Computed values

We ran DFT (r2SCAN) on Co5Ni2Ga (space group Amm2) and found that its electrons per atom (filled shells, Co 3d) is 7.7, its band centre from the Fermi level (filled shells, Co 3d) is -2.78 eV, its electrons per atom (filled shells, Ni 3d) is 8.9, its band centre from the Fermi level (filled shells, Ni 3d) is -2.18 eV, its electrons per atom (filled shells, Ga 4s) is 1.3 and its band centre from the Fermi level (filled shells, Ga 4s) is -8.03 eV.